DFT results

DD-r2SCAN + one-dimensional multiphonon theory with HSE06 coupling predicts that C on O's site in hexagonal La2O3 (P-3m1) (net spin 2 μB at charge +2 and 1 μB at charge +1) (remark: one charge is never the lowest (negative U); other routes probably dominate; such values missed their lab check badly, and real capture can be far faster) has a direct multiphonon capture cross-section at 300 K (electron capture at charge +2) of 1.2e-19 cm².
DD-r2SCAN + one-dimensional multiphonon theory with HSE06 coupling predicts that the complex formed by substitutional Mg on the Si site and interstitial H in 4H-SiC (P63mc) (on the quasi-cubic site of Si, net spin 2 μB at charge +1 and 1 μB at charge 0, in a metastable form at charge +1) (remark: from an extrapolated curve; near or past the s-wave limit, so it only shows fast capture; such values missed their lab check badly, and real capture can be far faster) has a direct multiphonon capture cross-section at 300 K (hole capture at charge 0) of 3.4e-14 cm².
DD-r2SCAN + one-dimensional multiphonon theory with HSE06 coupling predicts that Sn on Hf's site next to interstitial H in monoclinic HfO2 (P21/c) (net spin 0 μB at charge +1 and 1 μB at charge 0) (remark: one charge is never the lowest (negative U); from an extrapolated curve; near or past the s-wave limit, so it only shows fast capture; such values missed their lab check badly, and real capture can be far faster) has a direct multiphonon capture cross-section at 300 K (electron capture at charge +1) of 2.6e-13 cm².
r2SCAN + one-dimensional multiphonon theory with HSE06 coupling gives As on N's site next to B on Ga's site in wurtzite GaN (P63mc) (net spin 0 μB at charge +2 and 1 μB at charge +1) (remark: one charge would lose its carrier to a band; such values missed their lab check badly, and real capture can be far faster) a direct multiphonon capture cross-section at 300 K (hole capture at charge +1) of 8.6e-22 cm².
HISS + one-dimensional multiphonon theory with HSE06 coupling predicts that interstitial C in monoclinic ZrO2 (P21/c) (net spin 0 μB at charge +2 and 1 μB at charge +1) (remark: one charge is never the lowest (negative U); other routes probably dominate; depends on where the coupling is taken; such values missed their lab check badly, and real capture can be far faster) has a direct multiphonon capture cross-section at 300 K (electron capture at charge +2) of 8.2e-16 cm².
r2SCAN + one-dimensional multiphonon theory with HSE06 coupling gives Sc on Hf's site next to a vacancy of O in HfZrO4 (Pc) (on the O site with 2 Hf + 2 Zr neighbours at a mean 2.19 Å, net spin 1 μB at charge 0 and 0 μB at charge -1, in a metastable form at charge 0) (remark: such values missed their lab check badly, and real capture can be far faster) a direct multiphonon capture cross-section at 300 K (electron capture at charge 0) of 2.4e-16 cm².